DFT results

compound, functional, remark, "barrier for descending the step by exchange, from its upper edge [eV]"
"a single Ru adatom at an A step (with a square microfacet), with Ni in every third site of its edge, of Ru(0001)", PBEsol, the same calculation in r2SCAN+rVV10 missed its lab check on barriers; a lower route may have been missed; functionals disagree on its spin; the added element's arrangement is assumed, 0.603